DFT results

Within DFT (PBEsol), diffusion of aluminum atoms along the Σ9 coincidence-site-lattice symmetric tilt boundary (221)[1-10] in fcc copper (remark: the same calculation in r2SCAN missed its lab check) is found to have a migration energy of the substitutional aluminum–copper vacancy complex along [1-10] of 0.58 eV, a migration energy of the substitutional aluminum–copper vacancy complex along [11-4] of 0.58 eV, an activation energy for migration of the Al interstitial or interstitialcy along [1-10] of 0.36 eV and an activation energy for migration of the Al interstitial or interstitialcy along [11-4] of 0.57 eV.